{"formula": "CsKSn2O3 (cesium potassium tin oxide)", "sg": "R-3m", "xc": "r2SCAN+rVV10", "K NQCC (absolute value) [MHz]": 4.79, "maximum potassium nuclear quadrupole resonance (NQR) frequency [MHz]": 2.39, "V_zz(Sn) [×10²¹ V/m²]": -21.8, "asymmetry parameter η of the Sn EFG tensor": 0.00, "V_zz(O) [×10²¹ V/m²]": 9.47, "asymmetry parameter η of the O EFG tensor": 0.32}
{"formula": "C10H11NO4S", "sg": "P-1", "xc": "r2SCAN+rVV10", "S NQCC (absolute value) [MHz]": 46.5, "maximum sulfur nuclear quadrupole resonance (NQR) frequency [MHz]": 24.4}